According to r²SCAN, intermetallic FeOs (space group Pm-3m) has a density of 15.78 g/cm³, an energy above competing phases of 135 meV/atom, a cohesive energy of 6.26 eV/atom and a states at Fermi level of 0.76 per eV per atom. According to r²SCAN, intermetallic LiPt2Ga (space group Fm-3m) has a density of 14.35 g/cm³, a cohesive energy of 4.70 eV/atom and a states at Fermi level of 0.51 per eV per atom. At the PBE level, intermetallic DyRh2In (space group Fm-3m) shows a density of 10.96 g/cm³, an energy above competing phases of -79 meV/atom and a states at Fermi level of 0.33 per eV per atom. At the optB86b-vdW level, Cs2Po (space group Pnma) shows a density of 5.19 g/cm³. At the r²SCAN level, intermetallic Lu2YIr (space group Pnma) shows a density of 10.34 g/cm³, an energy above competing phases of 4 meV/atom, a cohesive energy of 5.62 eV/atom and a states at Fermi level of 0.83 per eV per atom. At the r²SCAN+U level, lithium titanium vanadium oxide (Li2TiVO4) (space group P4_122) (spin-paired calculation) shows a density of 4.27 g/cm³ and a states at Fermi level of 0.157 per eV per atom. According to r²SCAN+U+rVV10, strontium cobalt chloride (SrCoCl4) (space group I4_1/a) has a density of 3.20 g/cm³ and an energy above competing phases of 24 meV/atom. According to r²SCAN, NaRh2AsO6 (space group C2/m) has a density of 5.19 g/cm³, an energy above competing phases of -10 meV/atom and a cohesive energy of 4.46 eV/atom.